formula  space group  system  method  result  measured
filled skutterudite EuRu₄Sb₁₂  -  -  PBEsol  P-wave velocity 4.48 km/s; S-wave velocity V_S 2.39 km/s; T_D 276 K  Debye temperature = 262 K (filled skutterudite, single crystal, calorimetric, fitted together with an Einstein mode)
B4C  Cm  on the r2SCAN structure  G₀W₀@r2SCAN  calculated band gap 4.04 eV  B4C (R-3m): band gap = 2.09 eV (optical measurements)